According to PBEsol, Ru6Al4SiGe (C2/m) (-0.5% uniaxial strain along [100]) has a reflectance at 589 nm of 31.62 %, a refractive index at 589 nm of 2.737, an extinction coefficient at 589 nm of 1.430, a refractive index at 193 nm of 2.853 and an extinction coefficient at 193 nm of 1.531.
According to AM05, LaSc4Ga5 intermetallic (P4/mmm) (remark: doubtful: it includes the strain energy of another functional's geometry) has a formation energy of -0.63 eV/atom.
According to r2SCAN, titanium gallium nitride (Ti2GaN) (R-3m) has a density of states within about 0.2 eV of the Fermi level of 0.418 states/eV per atom, a mean Fermi velocity of 3.376 10⁵ m/s, a shear modulus (Hill average) of 105.2 GPa, a Young's modulus (Hill average) of 260.9 GPa, an elastic constant C11 of 325.6 GPa and an elastic constant C12 of 76.46 GPa.
At the HSE06+D3 level, C8H4N2Se2 (P2_1/c) (at 0.5 GPa) shows a lattice constant a of 4.067 Å, a lattice constant b of 15.82 Å, a lattice constant c of 7.245 Å, a density of 2.409 g/cm³, a mean distance to the nearest neighbour of 1.280 Å and a shortest distance from N to its first shell of neighbours of 1.282 Å.
According to PET-OMAD-S (machine-learned potential), Cd3Mg2STe4 (Cm) has a formation energy of -0.61 eV/atom.
According to PET-MAD-S 1.6+D3(BJ) (machine-learned potential), C5H4N2O3S2 (P-1) (remark: without LO-TO splitting) has a highest zone-center phonon frequency of 3550 cm-1.
According to r²SCAN+D3(BJ), C16H10ZnN4O2 (P-1) has a longest distance from C to its first shell of neighbours of 1.442 Å.
According to HSE06, Mg2Hg2STe3 (P3m1) has a calculated smallest direct gap of 0.385 eV and a hole mass (harmonic mean over directions) of 0.179 m_e.
According to PBEsol, nickel tantalum fluoride (NiTaF6) (P4/mmm) (P4/mmm order with 67% unlike pairs) has a volume of 16.2 Å³/atom.
According to PBEsol+D3(BJ), gold hydride (AuH) (P6_3mc) has a density of states within about 0.2 eV of the Fermi level of 0.143 states/eV per atom.
At the PBEsol level, 3R-CaSi2 (R-3m) shows a bulk modulus of 65 GPa.
At the PBEsol level, plutonium osmium silicide (PuOs2Si2) (I4/mmm) shows a lattice constant a of 4.081 Å, a lattice constant c of 9.840 Å, a density of 13.79 g/cm³ and a mean distance to the nearest neighbour of 2.535 Å.
At the OFR2 level, nickel platinum telluride (NiPt3Te4) (Fmmm) (+1% biaxial strain in the (001) plane) shows a density of states within about 0.2 eV of the Fermi level of 0.160 states/eV per atom.
According to r2SCAN, NbMoPt6 intermetallic (P4/mmm) has a density of states within about 0.2 eV of the Fermi level of 0.674 states/eV per atom, a spin polarisation near the Fermi level of 71.19 % and a largest spin moment on one atom of 1.914 μB.
According to r2SCAN, Fe5CoPd2Ni2 intermetallic (P4/mmm) (-1% biaxial strain in the (001) plane) has a calculated band gap of 0.00 eV.
At the SevenNet-0 (machine-learned potential) level, Zn8S6TeSe (Pm) shows a formation energy of -0.73 eV/atom.